{"compound": "H interstitial near the interface of SiO2 on both c-plane faces of 4H-SiC (model no. 3)", "system": "4.9 Å into 4H-SiC from interface 1, Si face (0001) of 4H-SiC against SiO2, bonded to 1 C + 1 Si at charge +1 and to 3 Si at charge -1", "method": "HSE06", "remark": "one site in one model; shallow levels aren't counted", "lowest-formation-energy charge state with the Fermi level at the valence band edge of 4H-SiC [e]": 1, "thermodynamically stable charge state with the Fermi level at the 4H-SiC CBM [e]": -1}